Computed values

Formula; Space group; Theory; Result
Cu2CoFe3(PO4)6; R3, #146; r2SCAN+U shifted to the HSE06 gap; "n_⊥c (λ = 589 nm) 1.31; refractive index along the c axis at 589 nm 1.47"
NaCaAlF6·H2O; C2/c, #15; r2SCAN + SOC; "spin splitting ΔE_VB 0.00 meV; valence-band spin-splitting coefficient α 0.00 eV Å; conduction band spin-splitting energy 0.00 meV; spin-splitting coefficient α_CB 0.00 eV Å"
Ag2CdI4; I-42m; r2SCAN+rVV10; "Pugh's ratio B/G 3.49; v_l 2.15 km s⁻¹; transverse sound velocity 0.98 km s⁻¹; Debye-averaged speed of sound 1.10 km s⁻¹; Debye characteristic temperature 99 K; κ_ph,min 0.21 W/m·K"
SrMgPH; R-3m, #166; DFT (r2SCAN); "mean atoms-in-molecules (AIM) charge on Sr 1.49 e; mean atoms-in-molecules (AIM) charge on Mg 1.61 e; mean atoms-in-molecules (AIM) charge on P -2.32 e; mean atoms-in-molecules (AIM) charge on H -0.77 e"